A (001)-oriented surface of Ba2Si3O8 (dibarium trisilicate) [P2_1/c] (13.9 Å thick layer) was studied in HSE06, where its CBM depth below vacuum equals 1.92 eV.
Within r²SCAN, a (010)-oriented surface of ordered Hg0.4Zn0.6Se0.8Te0.2 [R3m] (8.4 Å thick layer) is found to have a CBM depth below vacuum of 4.31 eV.
Within LDA, a Se dopant on a S site in a sheet of ZrS2 (zirconium(IV) sulfide) (2.08% Se doping) is found to have a CBM depth below vacuum of 5.44 eV.
Within WC, a (001)-oriented surface of CsHg2InSe4 [I222] (13.8 Å thick layer) is found to have a CBM depth below vacuum of 3.80 eV.
A two-dimensional (2D) nanosheet of NaTaBr6 [C2/m] (2 ML) was studied in LDA, where its CBM depth below vacuum equals 5.23 eV.
Within SG4, the (010) surface of CsGeTaS5 [P-1] (13.2 Å film) is found to have a CBM depth below vacuum of 3.64 eV.
A sheet of Ge2SeTe [Pmc21] (2 layers) was studied in r2SCAN+rVV10 (remark: doubtful: the cells may differ in a second way, such as a distortion that only some of them made, so their differences needn't come from the stated change), where its CBM depth below vacuum equals 3.61 eV.
Within r2SCAN+rVV10, a (100)-oriented surface of ordered Ga0.2Al0.8As0.8Sb0.2 [I-4m2] (8.2 Å thick layer) is found to have a CBM depth below vacuum of 4.15 eV.